Relaxed structures from a DFT study of an ordered monolayer of the thiol C12H10S (R-SH → RS* + H*, R = biphenyl-4-yl, H* on a surface anion) on bare AlN(10-10)

They can include metastable forms, forms that only their symmetry keeps from distorting, and reference structures, such as a clean host or a free molecule. Many lattices were held, and may come from another functional. Learned potentials proposed many of the starting structures, and made any amorphous part.

A slab (40 Al, 24 C, 20 H, 40 N and 2 S atoms), relaxed in rev-vdW-DF2 with the first 40 atoms held:
126
Lattice="-1.9475 10.235 0 -7.8182 1.4622 0 0 0 36" pbc="T T F"
N -2.256 0.931 1
N -7.336 3.856 1
N -4.598 5.318 1
N -1.861 6.78 1
N -6.941 9.704 1
Al -6.512 2.313 1.201
Al -3.774 3.775 1.201
Al -1.037 5.237 1.201
Al -6.117 8.161 1.201
Al -3.379 9.623 1.201
Al -1.162 2.178 1.763
N -4.794 2.39 1.84
N -2.057 3.852 1.84
Al -6.243 5.102 1.763
Al -3.505 6.564 1.763
N -7.137 6.777 1.84
N -4.399 8.239 1.84
Al -8.585 9.489 1.763
Al -5.847 10.951 1.763
N -9.48 11.163 1.84
N -0.898 1.683 3.64
N -5.979 4.608 3.64
N -3.241 6.07 3.64
N -8.321 8.994 3.64
N -5.583 10.456 3.64
Al -0.01 0.019 3.68
Al -5.09 2.944 3.68
Al -2.352 4.406 3.68
Al -7.433 7.33 3.68
Al -4.695 8.792 3.68
Al -2.541 1.465 4.512
N -6.175 1.681 4.535
N -3.437 3.143 4.535
Al -7.621 4.389 4.512
Al -4.884 5.851 4.512
N -8.517 6.067 4.535
Al -2.146 7.314 4.512
N -5.78 7.529 4.535
N -3.042 8.991 4.535
Al -7.226 10.238 4.512
N -2.265 0.948 6.335
Al -6.459 2.204 6.344
N -7.359 3.878 6.335
N -4.607 5.336 6.329
N -1.874 6.808 6.343
Al -6.054 8.055 6.344
N -6.951 9.729 6.335
Al -3.711 3.657 6.353
Al -0.979 5.125 6.351
Al -3.314 9.506 6.352
Al -3.91 0.743 7.233
Al -1.194 2.207 7.229
N -4.822 2.405 7.229
N -2.07 3.885 7.238
Al -6.255 5.135 7.202
Al -3.523 6.581 7.237
N -7.143 6.811 7.234
N -4.413 8.259 7.238
Al -8.594 9.52 7.23
N -9.486 11.197 7.256
Al -5.032 2.947 9.048
N -5.985 4.583 9.013
N -5.561 10.448 9.046
N -0.893 1.658 9.092
Al -2.351 4.376 9.114
N -3.255 6.051 9.068
Al -7.455 7.299 9.059
Al -4.637 8.789 9.064
N -8.308 8.992 9.067
Al -1.981 10.207 9.086
Al -7.692 4.535 9.691
Al -2.198 7.382 9.791
Al -2.601 1.558 9.879
N -6.157 1.671 9.9
N -3.436 3.131 9.869
Al -4.902 5.806 9.941
N -8.522 6.085 9.904
N -5.755 7.496 9.851
N -3.024 8.962 9.923
Al -7.202 10.242 9.916
H -5.905 7.786 10.833
H -6.263 1.93 10.893
H -3.877 10.123 11.649
S -5.138 5.221 12.099
H -2.231 5.232 12.054
S -6.804 9.721 12.08
C -2.361 0.76 12.177
C -3.744 0.797 12.484
H -0.409 1.531 12.633
C -2.574 6.088 12.647
C -1.481 1.664 12.811
C -3.953 6.332 12.806
C -4.216 1.854 13.272
H -8.406 8.049 13.255
C -1.641 6.852 13.352
H -5.286 1.926 13.486
C -4.357 7.405 13.615
C -1.936 2.63 13.726
H -5.422 7.617 13.728
H -7.004 4.032 13.8
C -3.336 2.743 13.867
C -2.035 7.906 14.199
C -3.413 8.176 14.29
H -3.762 3.515 14.507
C -7.448 4.699 14.538
C -1.022 3.411 14.599
H -3.768 8.984 14.936
H -7.384 8.551 15.007
C -8.872 10.123 15.011
H -0.326 0.211 15.229
H -5.512 5.214 15.323
C -6.591 5.364 15.414
C -7.63 9.555 15.353
C -9.155 11.414 15.499
C -1.518 4.298 15.578
H -2.588 4.491 15.663
C -6.722 10.234 16.162
C -6.302 1.854 16.32
C -7.102 6.216 16.392
H -5.769 9.761 16.417
C -8.484 6.412 16.465
C -5.081 1.268 16.659
H -6.554 2.852 16.686
H -6.432 6.735 17.082
H -1.084 5.632 17.209
H -4.373 1.797 17.301
